First-principles data

H loss from SiH₃N(CH₃)₂* to give SiH₂N(CH₃)₂* and H* on the Si-terminated (110) facet of Mo₃Si already carrying 14.8 F adatoms per nm², slab cell with a surface area of 1.35 nm² | RPBE//rev-vdW-DF2 (remark: the surface itself rearranges; counts from the reactant's rearranged layer; the top may be too high, as its layer is in a higher form than the reactant's; may include a further rebuilding of the surface; the saddle is mainly another motion than the bond's breaking; it binds differently on the clean surface) | transition-state energy relative to that on the clean surface, both referenced to the gas phase 2.60 eV